DFT results

formula, system, theory, remark, intensity-weighted band centre (harmonic) [1/cm]
(101)-oriented alpha-cristobalite SiO2 with 4.9 Q3 Si-OH surface sites per nm², "band of the Si-O stretch of OH bonded to Si (mixed with the bend of OH bonded to Si; motion of the slab's own bonds; 5 modes per cell) at the reacting site after the step Hf-O-H* + AlMe3 → Hf-O-AlMe2* + CH4 (earlier: HfCl4 binds at O-H and loses Cl as HCl, then H2O replaces the grafted group's Cl with OH, releasing HCl (three times)), cell area 1.6 nm²", PBEsol, such values missed their lab check in r2SCAN+rVV10; the product may have lower forms, 927